First-principles data

SrAgTeF (P4/nmm, tetragonal) was studied in HSE06 + spin-orbit coupling, where its Seebeck coefficient S_a of the undoped material at 900 K equals -319 μV/K and its undoped c-axis Seebeck coefficient at 900 K equals -1218 μV/K. Within HSE06 + spin-orbit coupling, MgCdSi2As4 (I-4) is found to have an undoped c-axis Seebeck coefficient at 900 K of -224 μV/K. Within r2SCAN + spin-orbit coupling, TlSbP₂S₆ (P2₁, monoclinic) is found to have an undoped Seebeck coefficient along the best-conducting direction at 900 K of -207 μV/K, a Seebeck coefficient S of the undoped material at 900 K along the axis of second-highest conductivity of 285 μV/K and an intrinsic thermopower along the third most conductive direction at 900 K of -51 μV/K. Within r2SCAN + spin-orbit coupling, CaMgTe2 (R-3m) is found to have a Seebeck coefficient S_a of the undoped material at 900 K of -263 μV/K. IrSi₃P₃ (P2₁, monoclinic) was studied in HSE06 + spin-orbit coupling, where its intrinsic Seebeck coefficient at 900 K equals -342 μV/K. low-temperature Ru₂Ge₃ was studied in r2SCAN + spin-orbit coupling (remark: The undoped crystal's own electrons and holes change the coefficient by 10 μV/K or more up to 10¹⁸ per cm³ at 600 K and up to 10¹⁹ at 900 K, and the second set's often at heavier doping and lower temperature too. Those values hang on the gap, and on giving electrons and holes the same relaxation time. In the DFT code and without spin-orbit coupling, HSE06 gives these bands a gap of 0.87 eV), where its undoped c-axis Seebeck coefficient at 900 K equals -28 μV/K. Within r2SCAN + spin-orbit coupling, ZnSe (zinc selenide) (R3m, rhombohedral) is found to have an intrinsic Seebeck coefficient at 900 K of -753 μV/K. InSb2Se (C2/m) was studied in r2SCAN + spin-orbit coupling (remark: The undoped crystal's own electrons and holes change the coefficient by 10 μV/K or more up to 10¹⁹ per cm³ at 300 K, up to 10²⁰ at 600 K and up to 10²⁰ at 900 K, and the second set's often at heavier doping and lower temperature too. Those values hang on the overlap, and on giving electrons and holes the same relaxation time. r2SCAN can close a real gap. HSE06 gives these bands a gap of 0.17 eV), where its intrinsic Seebeck coefficient at 900 K equals 15 μV/K.